PBE+D3(BJ) run on cupric oxide (P63/mmc, no. 194), (0001)-plane biaxial strain: +3% finished: lattice parameter along the a axis = 3.301 angstrom, ρ_calc = 5.193 g/cm³, mean distance to the closest neighbouring atom = 1.907 angstrom, shortest O nearest-neighbour distance = 1.906 angstrom, first-shell O bond distance (max.) = 1.908 angstrom, relative change in the (0001) interplanar spacing = -4.854 % [observed: unstrained CuO (C2/c): density 6.5 g/cm³ (298 K)]
LDA run on SnSi3O8 (C2/m, no. 12) finished: lattice parameter along the a axis = 8.507 angstrom, unit-cell edge length b = 5.657 angstrom, unit-cell parameter c = 4.327 angstrom, ρ_calc = 5.281 g/cm³, mean distance to the closest neighbouring atom = 1.798 angstrom, β (conventional cell) = 91.58 °
GGA-PBE run on gallium yttrium arsenide GaY2As3 (Cmcm, no. 63), at 6 GPa finished: lattice parameter along the a axis = 4.308 angstrom, unit-cell edge length b = 25.19 angstrom, unit-cell parameter c = 5.666 angstrom, ρ_calc = 5.101 g/cm³, mean distance to the closest neighbouring atom = 2.584 angstrom, mean Y-site bond distance (CN = 5) = 2.776 angstrom
GGA-PBE run on TaNbO5 (Pmc21), +1.5% uniaxial strain along [010] finished: lattice parameter along the a axis = 3.612 angstrom, unit-cell edge length b = 5.843 angstrom, unit-cell parameter c = 11.96 angstrom, ρ_calc = 4.656 g/cm³, mean distance to the closest neighbouring atom = 1.864 angstrom, shortest Ta nearest-neighbour distance = 1.821 angstrom
GGA-PBEsol run on potassium silver telluride K5AgTe3 (P-62m, no. 189) finished: lattice parameter along the a axis = 9.381 angstrom, unit-cell parameter c = 5.017 angstrom, ρ_calc = 2.980 g/cm³, mean distance to the closest neighbouring atom = 3.119 angstrom
GGA-PBEsol run on Ti3SiO8 (C2/m, no. 12), (001)-plane biaxial strain: -1% finished: lattice parameter along the a axis = 8.847 angstrom, unit-cell edge length b = 5.724 angstrom, unit-cell parameter c = 4.559 angstrom, ρ_calc = 4.311 g/cm³, mean distance to the closest neighbouring atom = 1.845 angstrom, shortest O nearest-neighbour distance = 1.780 angstrom
GGA-PBEsol run on wurtzite cadmium oxide (P63mc, no. 186), (11-20)-plane biaxial strain: +1% finished: lattice parameter along the a axis = 3.653 angstrom, unit-cell parameter c = 5.742 angstrom, ρ_calc = 6.508 g/cm³, mean distance to the closest neighbouring atom = 2.194 angstrom, shortest Cd nearest-neighbour distance = 2.194 angstrom, first-shell Cd bond distance (max.) = 2.216 angstrom [observed: unstrained CdO (Fm-3m): density 8.11 g/cm³ (specific gravity)]
GGA-PBEsol run on copper gallium oxide (R3m, no. 160) finished: lattice parameter along the a axis = 3.245 angstrom, unit-cell parameter c = 15.59 angstrom, ρ_calc = 5.791 g/cm³, mean distance to the closest neighbouring atom = 1.899 angstrom [observed: CuGaO2 (R-3m): density 6.034 g/cm³ (X-ray)]